1. Ba2NiNbO6 (R-3m): PBE+U mean atomic volume 14.3 A^3/atom
2. KPb3 (Pm-3m): r2SCAN Fermi-level density of states normalized to its average on the fuller side 1.23, fuller-side mean DOS ⟨N(E)⟩ 0.61 per eV per atom
3. Zr3Sn (Pm-3m): r2SCAN calculated density 7.31 g/cm3, energy relative to competing phases 30 meV per atom, cohesive energy per atom 5.48 eV/atom, DOS at the Fermi level 0.98 per eV per atom
4. BaIr2Ge2 (I4/mmm), no spin: r2SCAN mean atomic volume 21.4 A^3/atom
5. CoF3 (C2/c): r²SCANh formation energy from the elements -2.32 eV/atom; vs measured: CoF3 (R-3c): formation enthalpy = -790 kJ/mol (298 K)
6. PbO (P213): r²SCAN+rVV10 formation energy from the elements -1.22 eV/atom; vs measured: PbO (phase not stated): formation enthalpy = -217.32 kJ/mol (298.15 K)
7. LaYO3 (R-3): r2SCAN magnetic moment 0.00 μB/atom
8. Rb2K2V4O11 (C2): r²SCAN+U calculated density 3.33 g/cm3